Q: What does HSE06 give for interstitial H in MgHgSn2P4 (I-4) (remark: further charges may be stable)?
A: The ε(+/−) − E<sub>v</sub> is 1.32 eV and the E<sub>c</sub> − ε(+/−) is 0.03 eV.

Q: What does r2SCAN+rVV10 give for ZrVTe4 (P2/m)?
A: The single-layer thickness (outermost atoms, center to center) is 3.62 Å, the repeat distance per layer in the bulk is 6.63 Å and the shortest interatomic distance between layers is 3.84 Å.

Task: estimate the r2SCAN+rVV10 result for CaBi2O4 (R-3m).
Answer: exfoliation energy normalised by in-plane area 17.5 meV Å⁻², energy cost per atom of exfoliating a layer 33 meV per atom and E<sub>exf</sub> (lower-energy stacking) 22.2 meV Å⁻²

Task: estimate the r2SCAN+rVV10 result for the (001) surface of AuSeO3 (P-1) (ending in half a plane of Au over O).
Answer: specific surface energy 0.40 J m⁻²